Calculated properties

## LiNi2Si (space group Fm-3m), relaxed using the r2SCAN functional
r2SCAN + Boltzmann transport with a constant mean free path results
remark: not checked against measurements
transverse Lorentz-force magnetoresistance Δρ/ρ (mean over three axes, B × MFP = 100 T nm): 0.81 %
transverse Lorentz-force magnetoresistance Δρ/ρ (mean over three axes, B × MFP = 1000 T nm): 19 %
ordinary (orbital) longitudinal magnetoresistance averaged over three axes at a field–mean-free-path product of 100 T nm: 0.13 %
ordinary (orbital) longitudinal magnetoresistance averaged over three axes at a field–mean-free-path product of 1000 T nm: 3.5 %

## TlCu4S3 (space group P4/mmm), relaxed using the r2SCAN functional
r2SCAN + Boltzmann transport with a constant mean free path results
remark: not checked against measurements
transverse Lorentz-force magnetoresistance Δρ/ρ (mean over three axes, B × MFP = 100 T nm): 1.6 %
transverse Lorentz-force magnetoresistance Δρ/ρ (mean over three axes, B × MFP = 1000 T nm): 53 %
ordinary (orbital) longitudinal magnetoresistance averaged over three axes at a field–mean-free-path product of 100 T nm: 0.75 %
ordinary (orbital) longitudinal magnetoresistance averaged over three axes at a field–mean-free-path product of 1000 T nm: 15 %

## A15 Nb3Pt, relaxed using the r2SCAN functional
r2SCAN + spin-orbit coupling + Boltzmann transport with a constant mean free path results
remark: not checked against measurements; the lattice has imaginary phonons at 295 K in one or more functionals
transverse Lorentz-force magnetoresistance Δρ/ρ (mean over three axes, B × MFP = 100 T nm): 2.9 %
transverse Lorentz-force magnetoresistance Δρ/ρ (mean over three axes, B × MFP = 1000 T nm): 83 %
ordinary (orbital) longitudinal magnetoresistance averaged over three axes at a field–mean-free-path product of 100 T nm: 1.0 %
ordinary (orbital) longitudinal magnetoresistance averaged over three axes at a field–mean-free-path product of 1000 T nm: 17 %

## MgAg2Zn (space group Fm-3m), r2SCAN structure
r2SCAN + Boltzmann transport with a constant mean free path results
remark: not checked against measurements
transverse Lorentz-force magnetoresistance Δρ/ρ (mean over three axes, B × MFP = 100 T nm): 0.79 %
transverse Lorentz-force magnetoresistance Δρ/ρ (mean over three axes, B × MFP = 1000 T nm): 22 %
ordinary (orbital) longitudinal magnetoresistance averaged over three axes at a field–mean-free-path product of 100 T nm: 0.27 %
ordinary (orbital) longitudinal magnetoresistance averaged over three axes at a field–mean-free-path product of 1000 T nm: 9.6 %